{"compound": "TaMo2", "space_group": "P-3m1, trigonal", "method": "PBE", "remark": "doubtful: it includes the strain energy of another functional's geometry", "formation energy [eV/atom]": -0.1}
{"compound": "Ti2HfC3", "space_group": "I4/mmm", "method": "MACE-MPA-0 (machine-learned potential)", "formation energy [eV/atom]": -0.9}
{"compound": "SrNbAsS6", "space_group": "P312, trigonal", "method": "r2SCAN", "remark": "doubtful: it includes the strain energy of another functional's geometry", "formation energy [eV/atom]": -0.8}
{"compound": "Ba2SnPbO6", "space_group": "P4/mmm", "method": "PBE", "formation energy [eV/atom]": -1.9}
{"compound": "Pb3SnSe2Te2", "space_group": "Pmmm, orthorhombic", "method": "r2SCAN", "formation energy [eV/atom]": -0.5}
{"compound": "NiCu3Al4", "space_group": "Pmmm", "method": "PBE", "remark": "doubtful: it includes the strain energy of another functional's geometry", "formation energy [eV/atom]": -0.3}
{"compound": "LaYNi10", "space_group": "Pmmm, orthorhombic", "method": "PBE", "formation energy [eV/atom]": -0.3}
{"compound": "K3Mo2O7Cl", "space_group": "P6_3/mmc, hexagonal", "method": "AM05", "remark": "doubtful: it includes the strain energy of another functional's geometry", "formation energy [eV/atom]": -2.1}